Computed values

| crystal | symmetry | system | theory | atomic volume [Å3/atom] |
|---|---|---|---|---|
| C2NbSi | #186 | at 6 gigapascals | PET-OMAD-S (machine-learned potential) | 12 |